{"formula": "Cd2HgZn2Se5", "sg": "R3m", "case": "(11-20) surface, 4.2 Å film", "xc": "r²SCAN+D4", "IP [eV]": 5.95}
{"formula": "Sb2SSeTe", "sg": "C2/m", "case": "isolated sheet, 1 layer", "xc": "r²SCAN+D3(BJ)", "IP [eV]": 5.20}
{"formula": "Ba2In2O5", "sg": "C2/m", "case": "(001) surface, 5.9 Å film", "xc": "optB86b-vdW", "IP [eV]": 5.12}
{"formula": "In3P2As", "sg": "C2", "case": "(100) face, 18.9 Å film", "xc": "HSEsol", "IP [eV]": 5.43}
{"formula": "AuTlS2", "sg": "P4/mbm", "case": "(100) face, 11.1 Å film", "xc": "r²SCAN", "IP [eV]": 5.27}
{"formula": "Mo3S5Te", "case": "Se substituting for S (site 3 of 5) in a sheet, 1 in 15", "xc": "HSEsol", "remark": "doubtful", "IP [eV]": 5.69}
{"formula": "MgCd2SSe2", "sg": "Immm", "case": "(001) face, 11.7 Å film", "xc": "HSE06", "IP [eV]": 5.92}
{"formula": "NaAlAsO4F", "sg": "C2/c", "case": "(010) face, 8.5 Å film", "xc": "HSE06", "IP [eV]": 5.23}
{"formula": "YWN3", "sg": "Ama2", "case": "(100) surface, 7.5 Å film", "xc": "TM", "IP [eV]": 4.46}
{"formula": "NaBaAgSnSe4", "sg": "I-4", "case": "(100) face, 11.1 Å film", "xc": "mBEEF", "IP [eV]": 5.99}
{"formula": "ordered Hg0.8Zn0.2Se0.4Te0.6", "sg": "Imm2", "case": "(100) face, 8.9 Å film", "xc": "vdW-DF3-opt1", "IP [eV]": 5.15}
{"formula": "CaLaAgTe3", "sg": "P21/m", "case": "(010) face, 10.8 Å film", "xc": "HSE06", "IP [eV]": 5.12}
{"formula": "Cu2ZrF8", "sg": "I422", "case": "(101) surface, 9.4 Å film", "xc": "r²SCAN+D3(BJ)-ATM", "IP [eV]": 8.43}
{"formula": "scandium oxybromide (ScOBr)", "case": "substitutional Zr impurity at the Sc site in a sheet, 1 in 8", "xc": "HSEsol", "remark": "doubtful", "IP [eV]": 4.46}
{"formula": "MgSb2F8", "sg": "C2/m", "case": "sheet, 1 layer", "xc": "r²SCAN+D3(BJ)", "IP [eV]": 7.16}
{"formula": "In2Ga4Te5Se", "case": "isolated sheet", "xc": "LDA", "remark": "doubtful", "IP [eV]": 5.21}